Calculated properties

tetragonal Pt$_{2}$CuSn [I4/mmm]; r²SCAN; width of hyperbolic range: 0.00 eV; mean interband ε2 from 800 to 2500 nm: 13
monoclinic SrY$_{2}$Si$_{3}$O$_{10}$ [P2$_{1}$/m]; r²SCAN; nearest neighbours (Si–O): 1.61 Å; nearest neighbours (Y–O): 2.21 Å; nearest neighbours (Sr–O): 2.51 Å